DFT results

formula  symmetry  system  method  remark  energy change of the overall reaction per etched atom [eV]
hexacoordinate site on the (01-12) face of GaF3  -  reaction Ga* + 3 F* + TMEDA(g) → Ga vacancy + GaF3(TMEDA)(g) (TMEDA = tetramethylethylenediamine) at a top Ga atom (originally bonded to 6 F), surface area of 2.01 nm² per cell  r2SCAN+rVV10  not checked against measurements  2.30
ZnF2 (101)  -  reaction Zn* + 2 F* + 2 SiCl4(g) → Zn vacancy + ZnCl2(g) + 2 SiFCl3(g) at a top Zn atom (originally bonded to 5 F), surface area of 1.32 nm² per cell  rev-vdW-DF2//r2SCAN+rVV10  r2SCAN+rVV10 missed its lab check on which materials etch  0.82
amorphous ZrF4  -  reaction Zr* + 4 F* + Zn(C2H5)2(g) → Zr vacancy + ZrF3(C2H5)(g) + ZnF(C2H5)(g) at a top Zr atom (originally bonded to 6 F), surface area of 1.39 nm² per cell  RPBE//r2SCAN+rVV10  r2SCAN+rVV10 missed its lab check on which materials etch; one site of one small amorphous model  2.48
m-ZrO2(-111) fluorinated to 18.0 F per nm²  -  reaction Zr* + 4 F* + 2 SiBr4(g) → Zr vacancy + ZrF2Br2(g) + 2 SiFBr3(g) at a top Zr atom (originally bonded to 6 F; already out on the surface, 6.4 Å from its lattice site), after surface restructuring, in a cell of 1.33 nm²  rev-vdW-DF2//r2SCAN+rVV10  r2SCAN+rVV10 missed its lab check on which materials etch; the surface has many rebuilt forms, and lower ones may exist; the surface is metastable, as it has a lower form  1.50
hexacoordinate site on the (100) face of ScF3  -  reaction Sc* + 3 F* + SiI4(g) → Sc vacancy + ScF2I(g) + SiFI3(g) at a top Sc atom (originally bonded to 6 F), surface area of 1.62 nm² per cell  rev-vdW-DF2//r2SCAN+rVV10  r2SCAN+rVV10 missed its lab check on which materials etch; includes a rearrangement of the surface; the vacancy's form may be peculiar to r2SCAN+rVV10  4.09
fluorinated α-Al2O3 (0001) surface with an F coverage of 10.2 nm⁻²  -  reaction Al* + 3 F* + CH3OH(g) → Al vacancy + AlF2(OCH3)(g) + HF(g) at a top Al atom (originally bonded to 3 F and 3 O), after surface restructuring, in a cell of 1.37 nm²  RPBE//r2SCAN+rVV10  r2SCAN+rVV10 missed its lab check on which materials etch; the surface has many rebuilt forms, and lower ones may exist  3.29
HfF4(s)  C2/c  etch reaction HfF4(s) + 2 Hdmae(g) → HfF2(dmae)2(g) + 2 HF(g) (dmae = 2-dimethylaminoethoxide)  ωB97M-V//r2SCAN+rVV10  only r2SCAN+rVV10 has a lab check's verdict  2.29
LaCl3 (10-10)  -  reaction La* + 3 Cl* + NMe3(g) → La vacancy + LaCl3(NMe3)(g) at a top La atom (originally bonded to 8 Cl), surface area of 1.96 nm² per cell  r2SCAN+rVV10  not checked against measurements  3.45
α-AlF3(01-12) at its sixfold site  -  reaction Al* + 3 F* + THF(g) → Al vacancy + AlF3(THF)(g) at a top Al atom (originally bonded to 6 F), 1.92 nm² cell  RPBE//r2SCAN+rVV10  not checked against measurements  2.08
MnCl2(s)  R-3m  etch reaction MnCl2(s) + CNCH3(g) → MnCl2(CNCH3)(g)  ωB97M-V//r2SCAN+rVV10  only r2SCAN+rVV10 has a lab check's verdict  1.54
PbF2(s)  Fm-3m  etch reaction PbF2(s) + TMEDA(g) → PbF2(TMEDA)(g) (TMEDA = tetramethylethylenediamine)  HSE06-D3(BJ)//r2SCAN+rVV10  only r2SCAN+rVV10 has a lab check's verdict  1.11
Cu2O(s)  Pn-3m  etch reaction 1/2 Cu2O(s) + CF3COOH(g) → Cu(CF3COO)(g) + 0.5 H2O(g)  HSE06-D3(BJ)//r2SCAN+rVV10  only r2SCAN+rVV10 has a lab check's verdict  2.22